Relaxed structures from a DFT study of RuCl(CO)3 adsorbed on Al/Ru-terminated RuAl(110)

They can include metastable forms and reference structures, such as a clean host or a free molecule. Learned potentials proposed many of the starting structures, and made any amorphous part.

A slab (Al32C3ClO3Ru33), relaxed in rev-vdW-DF2 with the first 32 atoms held:
72
Lattice="10.3674 0 0 -3.4558 9.7744 0 0 0 22.5" pbc="T T F"
Ru 0.864 1.222 6
Al 3.456 1.222 6
Ru 6.048 1.222 6
Al 8.639 1.222 6
Al 0 3.665 6
Ru 2.592 3.665 6
Al 5.184 3.665 6
Ru 7.776 3.665 6
Ru -0.864 6.109 6
Al 1.728 6.109 6
Ru 4.32 6.109 6
Al 6.912 6.109 6
Al -1.728 8.553 6
Ru 0.864 8.553 6
Al 3.456 8.553 6
Ru 6.048 8.553 6
Al 0 0 8.116
Ru 2.592 0 8.116
Al 5.184 0 8.116
Ru 7.776 0 8.116
Ru -0.864 2.444 8.116
Al 1.728 2.444 8.116
Ru 4.32 2.444 8.116
Al 6.912 2.444 8.116
Al -1.728 4.887 8.116
Ru 0.864 4.887 8.116
Al 3.456 4.887 8.116
Ru 6.048 4.887 8.116
Ru -2.592 7.331 8.116
Al 0 7.331 8.116
Ru 2.592 7.331 8.116
Al 5.184 7.331 8.116
Ru 0.865 1.214 10.209
Al 3.447 1.216 10.245
Ru 6.039 1.222 10.208
Al 8.643 1.224 10.23
Al 0.014 3.642 10.229
Ru 2.6 3.677 10.213
Al 5.202 3.668 10.242
Ru 7.777 3.661 10.184
Ru -0.856 6.112 10.193
Al 1.745 6.096 10.249
Ru 4.33 6.098 10.225
Al 6.902 6.11 10.233
Ru 6.051 8.545 10.22
Al -1.746 8.568 10.234
Ru 0.858 8.559 10.194
Al 3.462 8.56 10.175
Al -1.721 4.867 12.17
Al 0.006 7.356 12.177
Al 10.262 0.052 12.313
Al 1.808 2.413 12.273
Ru 4.369 2.43 12.301
Al 6.957 2.452 12.336
Al 3.504 4.843 12.316
Al 5.14 7.364 12.315
Al 1.671 9.758 12.345
Ru 4.234 9.751 12.284
Ru -0.805 2.494 12.389
Ru 6.089 4.928 12.415
Ru 2.569 7.296 12.409
Ru -0.936 9.737 12.418
Ru 0.893 4.863 12.512
Ru 7.683 7.396 12.51
C 1.523 6.37 13.801
C 7.452 5.815 13.875
C -1.317 8.144 13.91
Ru -0.955 6.174 14.194
Cl -0.24 3.721 14.489
O 6.584 5.319 14.61
O -1.13 9.148 14.608
O 1.14 6.513 14.964

A slab (Al32C3ClO3Ru33), relaxed in rev-vdW-DF2 with the first 32 atoms held:
72
Lattice="10.3674 0 0 -3.4558 9.7744 0 0 0 22.5" pbc="T T F"
Ru 0.864 1.222 6
Al 3.456 1.222 6
Ru 6.048 1.222 6
Al 8.639 1.222 6
Al 0 3.665 6
Ru 2.592 3.665 6
Al 5.184 3.665 6
Ru 7.776 3.665 6
Ru -0.864 6.109 6
Al 1.728 6.109 6
Ru 4.32 6.109 6
Al 6.912 6.109 6
Al -1.728 8.553 6
Ru 0.864 8.553 6
Al 3.456 8.553 6
Ru 6.048 8.553 6
Al 0 0 8.116
Ru 2.592 0 8.116
Al 5.184 0 8.116
Ru 7.776 0 8.116
Ru -0.864 2.444 8.116
Al 1.728 2.444 8.116
Ru 4.32 2.444 8.116
Al 6.912 2.444 8.116
Al -1.728 4.887 8.116
Ru 0.864 4.887 8.116
Al 3.456 4.887 8.116
Ru 6.048 4.887 8.116
Ru -2.592 7.331 8.116
Al 0 7.331 8.116
Ru 2.592 7.331 8.116
Al 5.184 7.331 8.116
Ru 0.881 1.208 10.244
Al 3.458 1.216 10.242
Ru 6.058 1.217 10.217
Al 8.653 1.231 10.203
Al 0.003 3.636 10.207
Ru 2.585 3.661 10.222
Al 5.181 3.668 10.224
Ru 7.761 3.672 10.203
Ru -0.866 6.109 10.19
Al 1.755 6.111 10.243
Ru 4.322 6.108 10.199
Al 6.896 6.116 10.242
Al -1.749 8.55 10.248
Al 3.446 8.538 10.226
Ru 0.864 8.565 10.181
Ru 6.048 8.559 10.212
Al -1.705 4.856 12.206
Al 0.027 7.353 12.155
Al 10.296 0.017 12.332
Ru 7.724 0.06 12.27
Al 1.773 2.44 12.349
Ru 4.358 2.436 12.296
Al 3.51 4.856 12.297
Al 5.117 7.413 12.267
Al 1.7 9.762 12.336
Al 6.936 2.509 12.367
Ru 0.931 4.931 12.395
Ru 6.056 4.965 12.396
Ru 2.596 7.315 12.407
Ru -0.898 9.719 12.42
Ru -0.801 2.488 12.471
Ru 7.723 7.355 12.517
C 1.12 6.219 13.926
C -1.251 8.067 13.869
C -0.859 3.268 14.15
Ru -0.885 6.106 14.208
Cl 6.905 5.982 14.478
O 2.021 6.785 14.555
O -1.083 9.056 14.603
O -0.844 3.927 15.147

A slab (Al32C3ClO3Ru33), relaxed in rev-vdW-DF2 with the first 32 atoms held:
72
Lattice="10.3674 0 0 -3.4558 9.7744 0 0 0 22.5" pbc="T T F"
Ru 0.864 1.222 6
Al 3.456 1.222 6
Ru 6.048 1.222 6
Al 8.639 1.222 6
Al 0 3.665 6
Ru 2.592 3.665 6
Al 5.184 3.665 6
Ru 7.776 3.665 6
Ru -0.864 6.109 6
Al 1.728 6.109 6
Ru 4.32 6.109 6
Al 6.912 6.109 6
Al -1.728 8.553 6
Ru 0.864 8.553 6
Al 3.456 8.553 6
Ru 6.048 8.553 6
Al 0 0 8.116
Ru 2.592 0 8.116
Al 5.184 0 8.116
Ru 7.776 0 8.116
Ru -0.864 2.444 8.116
Al 1.728 2.444 8.116
Ru 4.32 2.444 8.116
Al 6.912 2.444 8.116
Al -1.728 4.887 8.116
Ru 0.864 4.887 8.116
Al 3.456 4.887 8.116
Ru 6.048 4.887 8.116
Ru -2.592 7.331 8.116
Al 0 7.331 8.116
Ru 2.592 7.331 8.116
Al 5.184 7.331 8.116
Ru 0.872 1.233 10.213
Al 3.474 1.224 10.241
Ru 6.049 1.217 10.185
Al 8.654 1.198 10.229
Al 0.017 3.652 10.249
Ru 2.602 3.654 10.225
Al 5.174 3.666 10.233
Ru 7.784 3.668 10.194
Ru -0.87 6.116 10.194
Al 1.734 6.117 10.175
Ru 4.323 6.102 10.22
Al 6.894 6.124 10.234
Al -1.736 8.547 10.245
Ru 6.049 8.544 10.209
Ru 0.855 8.553 10.208
Al 3.459 8.555 10.23
Al 6.918 2.423 12.171
Al -1.721 4.912 12.176
Al 5.229 0.008 12.336
Al 1.776 2.4 12.316
Al 3.413 4.92 12.315
Al -0.057 7.315 12.345
Ru 2.506 7.306 12.284
Al 5.079 7.382 12.313
Al -3.376 9.744 12.273
Ru -0.815 9.761 12.301
Ru 7.835 0.05 12.388
Ru 4.36 2.484 12.414
Ru 0.842 4.853 12.409
Ru 7.704 7.293 12.419
Ru -0.835 2.42 12.511
Ru 5.956 4.952 12.51
C -0.204 3.926 13.8
C 5.726 3.371 13.876
C 7.324 5.7 13.91
Ru 7.686 3.73 14.194
Cl 8.402 1.277 14.489
O 4.856 2.874 14.609
O 7.51 6.704 14.609
O -0.589 4.067 14.963

A slab (Al32C3ClO3Ru33), relaxed in rev-vdW-DF2 with the first 32 atoms held:
72
Lattice="10.3674 0 0 -3.4558 9.7744 0 0 0 22.5" pbc="T T F"
Ru 0.864 1.222 6
Al 3.456 1.222 6
Ru 6.048 1.222 6
Al 8.639 1.222 6
Al 0 3.665 6
Ru 2.592 3.665 6
Al 5.184 3.665 6
Ru 7.776 3.665 6
Ru -0.864 6.109 6
Al 1.728 6.109 6
Ru 4.32 6.109 6
Al 6.912 6.109 6
Al -1.728 8.553 6
Ru 0.864 8.553 6
Al 3.456 8.553 6
Ru 6.048 8.553 6
Al 0 0 8.116
Ru 2.592 0 8.116
Al 5.184 0 8.116
Ru 7.776 0 8.116
Ru -0.864 2.444 8.116
Al 1.728 2.444 8.116
Ru 4.32 2.444 8.116
Al 6.912 2.444 8.116
Al -1.728 4.887 8.116
Ru 0.864 4.887 8.116
Al 3.456 4.887 8.116
Ru 6.048 4.887 8.116
Ru -2.592 7.331 8.116
Al 0 7.331 8.116
Ru 2.592 7.331 8.116
Al 5.184 7.331 8.116
Ru 0.864 1.23 10.205
Al 3.456 1.221 10.204
Ru 6.055 1.216 10.232
Al 8.632 1.223 10.231
Al -0.004 3.664 10.21
Ru 2.593 3.666 10.213
Al 5.202 3.661 10.217
Ru 7.776 3.666 10.223
Ru -0.876 6.112 10.233
Al 1.716 6.111 10.212
Ru 4.311 6.089 10.214
Al -1.707 8.564 10.2
Ru 0.876 8.553 10.221
Al 3.461 8.555 10.204
Ru 6.06 8.563 10.201
Al 6.914 6.081 10.253
Al 5.236 7.305 12.17
Ru 2.561 0.046 12.29
Al 5.124 0.04 12.322
Al 10.332 0.019 12.31
Al 6.911 2.418 12.344
Ru 4.291 2.463 12.273
Ru 9.495 2.454 12.3
Ru 0.833 4.89 12.284
Al 1.703 2.471 12.352
Ru 6.014 4.804 12.384
Al 3.399 4.92 12.363
Al 8.602 4.882 12.356
Ru -2.541 7.355 12.42
Al 0.006 7.368 12.356
Ru 2.537 7.378 12.405
Ru 4.26 9.748 12.472
C 7.108 7.678 14.096
C 2.41 7.385 14.396
Ru 4.378 7.714 14.359
C 4.256 9.718 14.512
Cl 4.859 5.277 14.593
O 6.545 7.872 15.13
O 1.704 7.256 15.342
O 7.675 0.682 15.436

A slab (Al32C3ClO3Ru33), relaxed in rev-vdW-DF2 with the first 32 atoms held:
72
Lattice="10.3674 0 0 -3.4558 9.7744 0 0 0 22.5" pbc="T T F"
Ru 0.864 1.222 6
Al 3.456 1.222 6
Ru 6.048 1.222 6
Al 8.639 1.222 6
Al 0 3.665 6
Ru 2.592 3.665 6
Al 5.184 3.665 6
Ru 7.776 3.665 6
Ru -0.864 6.109 6
Al 1.728 6.109 6
Ru 4.32 6.109 6
Al 6.912 6.109 6
Al -1.728 8.553 6
Ru 0.864 8.553 6
Al 3.456 8.553 6
Ru 6.048 8.553 6
Al 0 0 8.116
Ru 2.592 0 8.116
Al 5.184 0 8.116
Ru 7.776 0 8.116
Ru -0.864 2.444 8.116
Al 1.728 2.444 8.116
Ru 4.32 2.444 8.116
Al 6.912 2.444 8.116
Al -1.728 4.887 8.116
Ru 0.864 4.887 8.116
Al 3.456 4.887 8.116
Ru 6.048 4.887 8.116
Ru -2.592 7.331 8.116
Al 0 7.331 8.116
Ru 2.592 7.331 8.116
Al 5.184 7.331 8.116
Ru 0.865 1.213 10.209
Al 3.448 1.216 10.245
Ru 6.039 1.222 10.208
Al 8.643 1.225 10.23
Al 0.014 3.642 10.229
Ru 2.6 3.677 10.213
Al 5.202 3.667 10.241
Ru 7.777 3.661 10.184
Ru -0.855 6.111 10.194
Al 1.745 6.096 10.249
Ru 4.33 6.098 10.225
Al 6.902 6.11 10.233
Ru 6.051 8.545 10.22
Al -1.746 8.568 10.234
Ru 0.858 8.559 10.194
Al 3.462 8.56 10.175
Al -1.721 4.867 12.171
Al 0.007 7.356 12.177
Al 10.262 0.052 12.313
Al 1.808 2.413 12.273
Ru 4.369 2.431 12.302
Al 6.957 2.451 12.336
Al 3.504 4.844 12.316
Al 5.141 7.364 12.315
Ru 4.233 9.75 12.284
Al 1.67 9.759 12.345
Ru -0.804 2.494 12.388
Ru 6.088 4.927 12.414
Ru 2.57 7.298 12.409
Ru -0.936 9.738 12.418
Ru 0.893 4.864 12.511
Ru 7.684 7.395 12.509
C 1.524 6.371 13.799
C 7.454 5.814 13.875
C -1.316 8.144 13.91
Ru -0.954 6.173 14.194
Cl -0.24 3.72 14.49
O 6.584 5.315 14.606
O -1.13 9.148 14.608
O 1.138 6.512 14.963
